When the (338)[1-10] symmetric tilt grain boundary in C11b MoSi2 is calculated with DFT (PBEsol) (remark: not checked against measurements), the work of separation per unit area is 3.47 J m-2.

When the reaction NH3* → NH2* + H* on Mo(110) is calculated with optB88-vdW//rev-vdW-DF2 (remark: not checked against measurements), the ΔE of reaction with adsorbates at infinite separation is -0.82 eV.

When isolated Ag atom on substrate-free 1H-WS2 single layer with a same-side S vacancy pair on nearest-neighbour sites of the upper face (at the transition state for crossing the sheet) is calculated with r2SCAN+rVV10, the energy required to deform the sheet is 6.05 eV.

We ran ωB97M-V//ωB97X-D3(BJ) on gaseous NbOBr2 (name: dibromooxoniobium) and found that its proportion of Nb 4d character in the vertically ionised molecular orbital is 71 %, its proportion of Nb 5s character in the vertically ionised molecular orbital is 16 %, its proportion of Br 4p character in the vertically ionised molecular orbital is 6 %, its proportion of the orbital vacated on vertical ionisation lying outside the occupied shells of the free atoms is 5 % and its rms radius of the orbital vacated by ionization without geometry relaxation is 1.4 Å.

When the gas-phase dissociative ionization e⁻ + Si(NH2)(OMe) → Si(NH2) + OCH3⁺ (rearranged) + 2 e⁻ is calculated with CCSD(T)//ωB97X-D3(BJ) (remark: not checked against measurements), the thermodynamic threshold energy at 0 K is 11.79 eV.

When subsurface oxygen occupying an interstitial position in Rh(111) (most favorable subsurface site in the 2.15–4.3 Å depth range for the most weakly adsorbed atom at a coverage of 5.3 O atoms per nm² (3 per supercell), the rest left on the surface) is calculated with rev-vdW-DF2, the ν_min(O) (lowest of 3 modes, fixed host) is 566 1/cm, the frequency ν of the second stiffest of the three localized O modes with the host held fixed is 570 1/cm and the highest of the three O normal-mode frequencies in a rigid host is 615 1/cm.

When Zr-alloyed anatase TiO2 with 5 Zr on the Ti sublattice per 8 formula units (one SQS supercell relaxed to zero stress, P2 symmetry) is calculated with DFT (PBEsol) (remark: not checked against measurements), the computed band gap E_g is 2.83 eV.

When the aqueous cleavage of the Si-O bond of Si(CH3)3-OSi(OH)3 (a cluster model of a silylated oxide or low-k film) by water (helped by acetic acid) (3 additional explicit water molecules, 1 M etchant, direct pathway without adduct formation) is calculated with ωB97M-V/SMD//B3LYP-D4 (remark: this method missed its lab check; the change with temperature is unreliable), the activation free energy at 80 °C (largest rise from the reactants or any earlier minimum) is 99.5 kJ mol⁻¹ and the per-bond log10 TST rate (rate in s⁻¹) for 1 M etchant at T = 80 °C is -1.9.

When adsorbed cyclic CH2CH2CH2CH2CH2 on the Si-terminated RhSi(011) surface (MnP structure type, lattice parameters b < a < c) is calculated with rev-vdW-DF2, the d_max(C-C) within the adsorbate is 1.55 Å.

When the reaction Si-O + NH3 → Si-NH2 + H-O of one molecule with one Si-O bond in a-SiO2 (normal density, bond-switching model) (for one 1.63 Å Si–O bond chosen for its low-energy transition state, attacked Si coordinated by 4 O, leaving O by 2 Si, Si–O–Si angle 133°) is calculated with r2SCAN+rVV10 (remark: this method missed its lab check on reaction energies; the glass is a bond-switching model), the energy of the product minus that of the free molecule plus the empty glass is -0.05 eV.

We ran PBE0-D3(BJ)//ωB97X-D3(BJ) on the gas-phase dissociative electron attachment e⁻ + InCl(NEtMe) → In(NEtMe)⁻ + Cl (remark: not checked against measurements) and found that its thermodynamic threshold energy at 0 K is 2.33 eV.

When a substitutional aluminum atom paired with a substitutional boron atom in Si (charge -1, spin 1/2, about C3v symmetry, nucleus: Al with 1 B at 2.28 Å and 3 Si at 2.46 Å, part of the defect, 2.28 Å from the atom with the most spin) is calculated with r2SCAN on HSE06 geometries (remark: probably depends on the cell's size; the isotropic part lacks core polarization), the a_iso(²⁷Al) is 23.1 MHz and the axial hyperfine coupling constant b of ²⁷Al with A∥ = a + 2b is 13.4 MHz.

When the reaction MoO2Cl2 → MoO2Cl* + Cl* at a full inhibitor layer of (dimethylamino)trimethylsilane (bound by SiMe3(NMe2) + H* → SiC3H9* + C2H7N; 2.5 per nm²) on amorphous HfO2 with 6.7 OH per nm² (1.19 nm² cell) is calculated with r2SCAN+rVV10 (remark: one patch of a glass that a learned potential made), the net Bader charge of the reacting Hf atom at the TS is 2.68 e, the net Bader charge of the reacting O atom at the TS is -1.35 e, the net Bader charge of the reacting Mo atom at the TS is 2.48 e and the net Bader charge of the reacting Cl atom at the TS is -0.51 e.

We ran transition-state theory on rev-vdW-DF2//r2SCAN+rVV10 on the reaction Hf(NMe2)4 → C8H23HfN4* + H* (by C-H scission; Hf(NMe2)4 = tetrakis(dimethylamido)hafnium) at a full inhibitor layer of trichloro(propyl)silane (bound by Si(nPr)Cl3 → SiC3H7* + 3 Cl*; 1.3 per nm²) on bare tungsten(110) (1.48 nm² slab cell, gas phase at 10 Pa) (remark: not checked against measurements; the inhibitors move aside, over an unknown barrier; with estimated vibrations) and found that its log10 of the first-order rate constant for reaction of the adsorbed species, in s⁻¹, at 250 °C is 4.9.

When a Zn atom (bonded to 4 O; 3.56 Å from the defect) at an O vacancy (charge +2; the missing O was bonded to 1 Ga and 2 Zn; nearest metals Zn at 2.4 Å, Zn at 2.5 Å, Ga at 3.0 Å, Zn at 3.6 Å and Zn at 3.6 Å) in amorphous mixed oxide of indium, gallium and zinc in the atomic proportions 1:1:2 is calculated with LAK on r2SCAN geometries (remark: such values missed their lab check; a learned potential made the glass), the ⁶⁷Zn quadrupole coupling C_Q (eQV_zz/h) is 25.2 MHz.

When silicon adatom on the aluminum-terminated Al3Ta(110) surface is calculated with r2SCAN+rVV10//rev-vdW-DF2 (remark: the same calculation in rev-vdW-DF2 missed its lab check), the energy of formation from SiH4(g) and H2(g) is 0.48 eV.